First-principles data

formula, space group, theory, heat of formation [eV atom⁻¹]
Fe1 H1 S2, Cmcm, PET-OMat-S (machine-learned potential), -0.21